r2SCAN meta-GGA predicts that orthorhombic Ca4Ti3O10 (Pbca, no. 61) has a phonon cutoff frequency of 809 cm-1, a mean vibrational frequency of 341 cm-1, a Debye temperature from the first moment of the phonon density of states of 655 K, a largest gap in the vibrational density of states (VDOS) of 54 cm-1, a zero-point vibrational energy of 63.5 meV per atom and a c_V(298 K) of 0.718 J g⁻¹ K⁻¹.
r2SCAN+rVV10 predicts that monoclinic MnAsSe4 (C2/m, no. 12) has a phonon cutoff frequency of 297 cm-1, a mean vibrational frequency of 155 cm-1, a Debye temperature from the first moment of the phonon density of states of 298 K, a largest gap in the vibrational density of states (VDOS) of 0 cm-1, a zero-point vibrational energy of 28.9 meV per atom and a c_V(298 K) of 0.318 J g⁻¹ K⁻¹.
r2SCAN meta-GGA predicts that monoclinic HoMoO4Cl (C2/m, no. 12) has a phonon cutoff frequency of 1005 cm-1, a highest longitudinal-optic mode frequency at the Brillouin zone centre of 1004 cm-1, a mean vibrational frequency of 333 cm-1, a Debye temperature from the first moment of the phonon density of states of 639 K, a largest gap in the vibrational density of states (VDOS) of 340 cm-1 and a zero-point vibrational energy of 62.0 meV per atom.
r2SCAN+rVV10 gives tetragonal Ba3SiS5 (I4/mcm, no. 140) a phonon cutoff frequency of 577 cm-1, a highest longitudinal-optic mode frequency at the Brillouin zone centre of 576 cm-1, a mean vibrational frequency of 190 cm-1, a Debye temperature from the first moment of the phonon density of states of 364 K, a largest gap in the vibrational density of states (VDOS) of 153 cm-1 and a zero-point vibrational energy of 35.3 meV per atom.
r2SCAN+U predicts that NiCO3 (R-3c) has a phonon cutoff frequency of 1565 cm-1, a highest longitudinal-optic mode frequency at the Brillouin zone centre of 1565 cm-1, a mean vibrational frequency of 587 cm-1, a Debye temperature from the first moment of the phonon density of states of 1125 K, a largest gap in the vibrational density of states (VDOS) of 312 cm-1 and a zero-point vibrational energy of 109.1 meV per atom.
r2SCAN+rVV10 predicts that orthorhombic Sn2(BF4)F3 (Pnma, no. 62) has a phonon cutoff frequency of 1109 cm-1, a highest longitudinal-optic mode frequency at the Brillouin zone centre of 1107 cm-1, a mean vibrational frequency of 322 cm-1, a Debye temperature from the first moment of the phonon density of states of 617 K, a largest gap in the vibrational density of states (VDOS) of 252 cm-1 and a zero-point vibrational energy of 59.8 meV per atom.
r2SCAN meta-GGA gives phenakite-type Li2BeF4 a phonon cutoff frequency of 920 cm-1, a highest longitudinal-optic mode frequency at the Brillouin zone centre of 920 cm-1, a mean vibrational frequency of 401 cm-1, a Debye temperature from the first moment of the phonon density of states of 768 K, a largest gap in the vibrational density of states (VDOS) of 134 cm-1 and a zero-point vibrational energy of 74.5 meV per atom.
r2SCAN+rVV10 gives Mg3CdTe4 (P-4m2) a phonon cutoff frequency of 288 cm-1, a highest longitudinal-optic mode frequency at the Brillouin zone centre of 288 cm-1, a mean vibrational frequency of 146 cm-1, a Debye temperature from the first moment of the phonon density of states of 279 K, a largest gap in the vibrational density of states (VDOS) of 74 cm-1 and a zero-point vibrational energy of 27.1 meV per atom.
r2SCAN meta-GGA predicts that tetragonal Rb2NaHoF6 (I4/m, no. 87) has a phonon cutoff frequency of 506 cm-1, a mean vibrational frequency of 188 cm-1, a Debye temperature from the first moment of the phonon density of states of 360 K, a largest gap in the vibrational density of states (VDOS) of 119 cm-1, a zero-point vibrational energy of 34.9 meV per atom and a c_V(298 K) of 0.480 J g⁻¹ K⁻¹.
r2SCAN+rVV10 predicts that monoclinic PdTe2O5 (C2/c, no. 15) has a phonon cutoff frequency of 812 cm-1, a highest longitudinal-optic mode frequency at the Brillouin zone centre of 812 cm-1, a mean vibrational frequency of 328 cm-1, a Debye temperature from the first moment of the phonon density of states of 630 K, a largest gap in the vibrational density of states (VDOS) of 110 cm-1 and a zero-point vibrational energy of 61.0 meV per atom.
r2SCAN meta-GGA predicts that AgTaWO6 (R3) has a phonon cutoff frequency of 998 cm-1, a mean vibrational frequency of 339 cm-1, a Debye temperature from the first moment of the phonon density of states of 650 K, a largest gap in the vibrational density of states (VDOS) of 158 cm-1, a zero-point vibrational energy of 63.0 meV per atom and a c_V(298 K) of 0.308 J g⁻¹ K⁻¹.
r2SCAN meta-GGA gives tetragonal NiPd3S4 (P42/m, no. 84) (remark: may be too low, without LO-TO splitting) a phonon cutoff frequency of 404 cm-1.
r2SCAN+U gives Sr6NiRu2O12 (C2/m) a phonon cutoff frequency of 789 cm-1, a highest longitudinal-optic mode frequency at the Brillouin zone centre of 789 cm-1, a mean vibrational frequency of 296 cm-1, a Debye temperature from the first moment of the phonon density of states of 569 K, a largest gap in the vibrational density of states (VDOS) of 18 cm-1 and a zero-point vibrational energy of 55.1 meV per atom.
r2SCAN+U predicts that rhombohedral BiFeO3 (R3c) has a phonon cutoff frequency of 654 cm-1, a mean vibrational frequency of 297 cm-1, a Debye temperature from the first moment of the phonon density of states of 569 K, a largest gap in the vibrational density of states (VDOS) of 33 cm-1, a zero-point vibrational energy of 55.2 meV per atom and a c_V(298 K) of 0.328 J g⁻¹ K⁻¹.
r2SCAN+rVV10 predicts that orthorhombic BaLa2S4 (Pnma, no. 62) has a phonon cutoff frequency of 311 cm-1, a highest longitudinal-optic mode frequency at the Brillouin zone centre of 311 cm-1, a mean vibrational frequency of 161 cm-1, a Debye temperature from the first moment of the phonon density of states of 309 K, a largest gap in the vibrational density of states (VDOS) of 9 cm-1 and a zero-point vibrational energy of 29.9 meV per atom.
r2SCAN+U predicts that rhombohedral Zn2CrV3O8 (R-3, no. 148) has a phonon cutoff frequency of 700 cm-1, a mean vibrational frequency of 383 cm-1, a Debye temperature from the first moment of the phonon density of states of 735 K, a largest gap in the vibrational density of states (VDOS) of 12 cm-1, a zero-point vibrational energy of 71.2 meV per atom and a c_V(298 K) of 0.560 J g⁻¹ K⁻¹.
r2SCAN meta-GGA predicts that cubic Sm2MnGa6 (Fm-3m, no. 225) has a phonon cutoff frequency of 271 cm-1, a mean vibrational frequency of 147 cm-1, a Debye temperature from the first moment of the phonon density of states of 282 K, a largest gap in the vibrational density of states (VDOS) of 15 cm-1, a zero-point vibrational energy of 27.3 meV per atom and a c_V(298 K) of 0.277 J g⁻¹ K⁻¹.
r2SCAN meta-GGA predicts that trigonal Sr3Al2SnO9 (P-3m1, no. 164) (remark: may be too low, without LO-TO splitting) has a phonon cutoff frequency of 785 cm-1.
r2SCAN meta-GGA gives rhombohedral MgPt3(SO4)6 (R3, no. 146) a phonon cutoff frequency of 1314 cm-1, a highest longitudinal-optic mode frequency at the Brillouin zone centre of 1314 cm-1, a mean vibrational frequency of 508 cm-1, a Debye temperature from the first moment of the phonon density of states of 975 K, a largest gap in the vibrational density of states (VDOS) of 213 cm-1 and a zero-point vibrational energy of 94.5 meV per atom.
r2SCAN+U gives rhombohedral NiCrF6 (R-3, no. 148) a phonon cutoff frequency of 706 cm-1, a highest longitudinal-optic mode frequency at the Brillouin zone centre of 706 cm-1, a mean vibrational frequency of 318 cm-1, a Debye temperature from the first moment of the phonon density of states of 610 K, a largest gap in the vibrational density of states (VDOS) of 19 cm-1 and a zero-point vibrational energy of 59.1 meV per atom.
r2SCAN+U gives triclinic MnVF6 (P-1, no. 2) a phonon cutoff frequency of 703 cm-1, a highest longitudinal-optic mode frequency at the Brillouin zone centre of 703 cm-1, a mean vibrational frequency of 280 cm-1, a Debye temperature from the first moment of the phonon density of states of 538 K, a largest gap in the vibrational density of states (VDOS) of 61 cm-1 and a zero-point vibrational energy of 52.2 meV per atom.
r2SCAN+U predicts that cubic V2SiO4 (Fd-3m, no. 227) has a phonon cutoff frequency of 944 cm-1, a highest longitudinal-optic mode frequency at the Brillouin zone centre of 933 cm-1, a mean vibrational frequency of 450 cm-1, a Debye temperature from the first moment of the phonon density of states of 863 K, a largest gap in the vibrational density of states (VDOS) of 226 cm-1 and a zero-point vibrational energy of 83.7 meV per atom.
r2SCAN meta-GGA predicts that beta-Ca3Al2N4 has a phonon cutoff frequency of 792 cm-1, a highest longitudinal-optic mode frequency at the Brillouin zone centre of 792 cm-1, a mean vibrational frequency of 380 cm-1, a Debye temperature from the first moment of the phonon density of states of 728 K, a largest gap in the vibrational density of states (VDOS) of 0 cm-1 and a zero-point vibrational energy of 70.6 meV per atom.
r2SCAN meta-GGA gives orthorhombic CaGaB3O7 (Cmme, no. 67) a phonon cutoff frequency of 1370 cm-1, a highest longitudinal-optic mode frequency at the Brillouin zone centre of 1369 cm-1, a mean vibrational frequency of 579 cm-1, a Debye temperature from the first moment of the phonon density of states of 1110 K, a largest gap in the vibrational density of states (VDOS) of 0 cm-1 and a zero-point vibrational energy of 107.6 meV per atom.
r2SCAN meta-GGA gives InPO4·2H2O (P21/c) a phonon cutoff frequency of 3464 cm-1, a highest longitudinal-optic mode frequency at the Brillouin zone centre of 3464 cm-1, a mean vibrational frequency of 865 cm-1, a Debye temperature from the first moment of the phonon density of states of 1659 K, a largest gap in the vibrational density of states (VDOS) of 1463 cm-1 and a zero-point vibrational energy of 160.8 meV per atom.
r2SCAN meta-GGA predicts that monoclinic Ni3Sn4 (C2/m, no. 12) has a phonon cutoff frequency of 244 cm-1, a mean vibrational frequency of 143 cm-1, a Debye temperature from the first moment of the phonon density of states of 274 K, a largest gap in the vibrational density of states (VDOS) of 14 cm-1, a zero-point vibrational energy of 26.6 meV per atom and a c_V(298 K) of 0.257 J g⁻¹ K⁻¹.
r2SCAN meta-GGA gives trigonal MgZn2N2 (P-3m1, no. 164) a phonon cutoff frequency of 617 cm-1, a highest longitudinal-optic mode frequency at the Brillouin zone centre of 611 cm-1, a mean vibrational frequency of 300 cm-1, a Debye temperature from the first moment of the phonon density of states of 575 K, a largest gap in the vibrational density of states (VDOS) of 0 cm-1 and a zero-point vibrational energy of 55.7 meV per atom.
r2SCAN+rVV10 predicts that monoclinic AgMnInTe3 (Cm, no. 8) has a phonon cutoff frequency of 210 cm-1, a highest longitudinal-optic mode frequency at the Brillouin zone centre of 210 cm-1, a mean vibrational frequency of 111 cm-1, a Debye temperature from the first moment of the phonon density of states of 212 K, a largest gap in the vibrational density of states (VDOS) of 0 cm-1 and a zero-point vibrational energy of 20.6 meV per atom.
r2SCAN meta-GGA gives tetragonal CaRu2As2 (I4/mmm, no. 139) a phonon cutoff frequency of 288 cm-1, a mean vibrational frequency of 182 cm-1, a Debye temperature from the first moment of the phonon density of states of 349 K, a largest gap in the vibrational density of states (VDOS) of 23 cm-1, a zero-point vibrational energy of 33.9 meV per atom and a c_V(298 K) of 0.296 J g⁻¹ K⁻¹.
r2SCAN meta-GGA predicts that orthorhombic ordered Sn0.875Ge0.125O2 (Immm, no. 71) has a phonon cutoff frequency of 791 cm-1, a mean vibrational frequency of 391 cm-1, a Debye temperature from the first moment of the phonon density of states of 750 K, a largest gap in the vibrational density of states (VDOS) of 48 cm-1, a zero-point vibrational energy of 72.7 meV per atom and a c_V(298 K) of 0.378 J g⁻¹ K⁻¹.
r2SCAN+rVV10 predicts that Cs3Ca2MgCl9 (P-3m1) has a phonon cutoff frequency of 330 cm-1, a highest longitudinal-optic mode frequency at the Brillouin zone centre of 330 cm-1, a mean vibrational frequency of 137 cm-1, a Debye temperature from the first moment of the phonon density of states of 263 K, a largest gap in the vibrational density of states (VDOS) of 0 cm-1 and a zero-point vibrational energy of 25.5 meV per atom.
r2SCAN meta-GGA gives orthorhombic Bi3RuO7 (C2221, no. 20) (remark: has imaginary modes; may be too low, without LO-TO splitting) a phonon cutoff frequency of 713 cm-1.